Task: estimate the harmonic transition-state theory on r2SCAN+rVV10//rev-vdW-DF2 result for the reaction AlH3(N(CH3)3)* → AlH2(N(CH3)3)* + H* on Mo(110) precovered with 3.6 N(CH3)2 per nm² (periodic surface cell of 1.12 square nanometres) (remark: the same calculation in rev-vdW-DF2 missed its lab check on clean surfaces' barriers; the layer rearranges into a higher form than its reference, and a lower one may exist; it may split as it lands; may be too fast, as any rise to the separated fragments isn't counted).
Answer: log10 of the forward rate constant in s⁻¹ at 200 °C 12.8, log10 of the forward rate constant in s⁻¹ at 300 °C 12.9 and log10 of the forward rate constant in s⁻¹ at 400 °C 12.9

Task: estimate the harmonic transition-state theory on rev-vdW-DF2 result for the elementary step BHF* + * → BF* + H* on Ir(100) (remark: this method missed its lab check on barriers; the saddle is mainly another motion than the bond's breaking).
Answer: log10 of the forward rate constant in s⁻¹ at 200 °C 12.2, log10 of the forward rate constant in s⁻¹ at 300 °C 12.2, log10 of the forward rate constant in s⁻¹ at 400 °C 12.2 and log10 of the backward rate constant in site⁻¹ s⁻¹ at 300 °C and unit coverages -2.3

Task: estimate the harmonic transition-state theory on RPBE//rev-vdW-DF2 result for the CH3C(CH2)CH3* → CH3C(CH2)CH2* + H* step on the (101) face of Al/Cu-terminated θ-CuAl2 (remark: the reactant is unbound in this method, so this means little).
Answer: log10 of the forward rate constant in s⁻¹ at 200 °C 5.5, log10 of the forward rate constant in s⁻¹ at 300 °C 6.7 and log10 of the forward rate constant in s⁻¹ at 400 °C 7.5

Q: What does harmonic transition-state theory on RPBE//rev-vdW-DF2 give for the surface dissociation step O2(ad) → 2 O(ad) on rhodium(211) with a pre-existing chlorine coverage of 5.6 atoms per nm² (periodic surface cell of 1.07 square nanometres) (remark: an adsorbed state may be short-lived; the saddle is mainly another motion than the bond's breaking)?
A: The log10 of the forward rate constant in s⁻¹ at 200 °C is 10.0, the log10 of the forward rate constant in s⁻¹ at 300 °C is 10.5 and the log10 of the forward rate constant in s⁻¹ at 400 °C is 10.9.